DFT results

r2SCANh predicts that Ti2PoO6 (space group Pnma) has a calculated VBM–CBM gap of 3.70 eV.